First-principles data

compound, space group, system, theory, remark, result
Mo, "Im-3m, no. 229", "cleavage through a sheet of S on Mo sites in the (110) plane, 3.56 S atoms/nm² (1 per 4 primitive surface cells), charge-neutral supercell, cleaved between atomic layers 2.23 Å apart", r2SCAN, not checked against measurements, rigid ΔW_sep per S atom (doped minus pure crystal) -2.26 eV; peak tensile stress in unrelaxed cleavage 30.6 GPa; relative shift of the maximum traction from the pure-crystal value -22.8 %
"single platinum atom on free-standing graphene with a divacancy whose 4 rim atoms alternate N, O, N, ...", -, -, r2SCAN+rVV10, this method missed its lab check, "E_sheet + E_free atom − E_sheet+atom at the most stable site 3.31 eV; energy at the penetration transition state, referenced to the free atom -2.05 eV; relative energy of the deepest site (zero: Pt atom in its bulk) 2.80 eV; saddle-point energy for Pt permeation through the sheet, relative to bulk Pt 4.06 eV; energy at the most stable site relative to an adatom on the pristine sheet -1.56 eV; transition-state energy for passing through the sheet, relative to an adatom on the pristine sheet -0.30 eV"
the aqueous cleavage of the Si-O bond of Si(CH3)(OH)2-OSiH3 (a cluster model of a low-k organosilicate) by HCl, -, "3 further explicit waters, etchant at 1 mol/L, its parts already together, an alternative to the lowest path found, direct path with no adduct", ωB97M-V/C-PCM//B3LYP-D4, this method missed its lab check, activation free energy at 25 °C (largest rise from the reactants or any earlier minimum) 89.9 kJ mol⁻¹
unsupported (010) nanosheet comprising 6 cationic layers of m-HfO₂ (P21/c), -, "double-sided NH₃ adsorption, 2 per side per 26 Å² cell", one-shot HSE06 on r2SCAN+rVV10 orbitals and geometries, not checked against measurements; sensitive to the arrangement of H, "change in ionization potential relative to the bare film (from the bulk VBM, averaged over both surfaces) -3.55 eV"
*CH₃C(CH₂)OH → *CH₃C(CH)OH + *H over Cu(111), -, -, optB88-vdW//rev-vdW-DF2, the same calculation in rev-vdW-DF2 missed its lab check, "intrinsic activation energy of the surface step, from the adsorbed reactant 1.42 eV; saddle-point energy with respect to the gaseous reactant 0.75 eV"
scission of surface-bound CH₃N(C)CH₂CH₂N into surface-bound CH₃NCH₂CH₂N and a carbon adatom on the Al/Ni termination of NiAl(110), -, -, RPBE//rev-vdW-DF2, -, "intrinsic activation energy of the surface step, from the adsorbed reactant 1.30 eV"
amorphous InGaZnO₄ with 6.9 OH groups/nm², -, "surface O atom (bonded to H and Ga, and to Si of the adsorbate; 0.5 Å below the adsorbate-free surface's top heavy atom) beside intact adsorbed SiCl4, adsorbed at a surface density of 0.86 × 10¹⁴ per cm²", r2SCAN ΔSCF on r2SCAN+rVV10 geometries, "its lab check passed, but had no case like this; one small patch, and a learned potential made the glass; the surface is metastable, as it has a lower form; at best metastable, as a reacted form is lower", oxygen 1s ionisation energy referred to the adsorbate-free surface's vacuum level after calibration against a single measured line 538.07 eV; O 1s BE shift from the substrate signal 3.53 eV; ΔBE_initial(O 1s) vs. substrate peak 2.05 eV; final-state contribution to the O 1s core-level shift relative to the substrate peak 1.48 eV
h-BN, P63/mmc, "O on N's site, at the measured lattice, charge 0, spin 1/2, about Cs symmetry, nucleus: O with 3 B at 1.44 to 1.61 Å, part of the defect, 1.61 Å from the atom with the most spin", PBEsol on HSE06 geometries, -, isotropic hyperfine parameter a for ¹⁷O -73.6 MHz; ¹⁷O axial hyperfine parameter b with A∥ = a + 2b -4.15 MHz; eQV_zz/h at the ¹⁷O nucleus 4.66 MHz; N↑ − N↓ in the atom's Voronoi cell 0.049 electrons
reaction MoO2Br2* + SiCl3* → MoO2Br* + SiBrCl3* on Si-terminated hexagonal MoSi2(10-11), -, -, r2SCAN+rVV10//rev-vdW-DF2, "the same calculation in rev-vdW-DF2 missed its lab check; the surface itself rearranges; a lower path, on which other bonds change too, may exist; further bonds break past the saddle", activation barrier with respect to the separately adsorbed reactants 1.06 eV
reaction cyclo[CH2CH2CH2CH2CH2CH]* → cyclo[CH2CH2CH2CH2CHCH]* + H* on Si-terminated C49-TiSi2(021) (axes a < c < b), -, -, rev-vdW-DF2, not checked against measurements, ΔrE for separately adsorbed species 0.25 eV
transition state for the gas-phase reaction of SiCl(CH₃)₃ with Si(NH₂)(OSiH₃)₃ to give Si(CH₃)₃(NHSi(OSiH₃)₃) and HCl, -, "singlet path, step 2 of 2; second reactant: a molecular model of an amino group on oxide; surface modeled: silicon oxynitride", ωB97X-D3(BJ), -, length of the Si–Cl bond that is cleaved in the reaction 3.80 Å; Si-Cl Mayer bond order (bond broken by the reaction) 0.04; length of the H–N bond that is cleaved in the reaction 1.34 Å; H-N Mayer bond order (bond broken by the reaction) 0.33; separation of the silicon and nitrogen atoms between which the reaction forms a bond 1.80 Å; MBO(Si–N) for the bond formed during the reaction 0.90
SiGe (F-43m) with Sn replacing 0.926% of the Ge atoms (2.2×10²⁰ cm⁻³), -, "atomically ordered alloy, neutral dopants on a regular lattice, r2SCAN cell of the dopant-free crystal, SOC off", r2SCAN, not checked against measurements, "M_rms·V_cell for dopant scattering of electrons (q = 0.38 Å⁻¹, states 0.00 eV from Ec) 18 eV Å³"
W-on-Se substitutional defect in suspended monolayer 2H-WSe₂ subjected to 2% equibiaxial tension, -, -, HSE06, -, stable charge state at midgap Fermi level 0.00 e; maximum stable charge state 1 e; smallest stable q (signed) -1 e
α-Al₂O₃, -, "N interstitial (Nᵢ), charge -1, atom: O with 1 N at 1.50 Å and 2 Al at 1.81 to 1.88 Å, 1.5 Å from the defect", PBEsol ΔSCF on r2SCAN geometries, such values missed their lab check, O 1s binding energy shift with respect to the pristine bulk -0.67 eV
diamond cubic Si, -, "In-vacancy complex (In_Si–V_Si), charge -2, spin 1/2, about C2h symmetry, nucleus: In with 6 Si at 2.81 to 2.83 Å, part of the defect, 2.83 Å from the atom with the most spin", HSE06, -, N↑ − N↓ in the atom's Voronoi cell -0.008 electrons; l = 0 projected spin population in the atom's PAW sphere -0.014 electrons; Np↑ − Np↓ in the atom's PAW sphere -0.029 electrons; Nd↑ − Nd↓ in the atom's PAW sphere 0.046 electrons
amorphous SiO2 with 4.1 OH per nm², -, "surface O atom (bonded to Si, and to Si of the adsorbate; 0.4 Å below the adsorbate-free surface's top heavy atom) beside the adsorbed product of the step O-H* + Si2H6 → O-SiH3* + SiH4, coverage 0.69 per nm²", r2SCAN+rVV10, "one small patch, and a learned potential made the glass; the surface is metastable, as it has a lower form; the product may have lower forms", d(O–Si) 1.61 Å; r(O_surf–Si_ads) 1.64 Å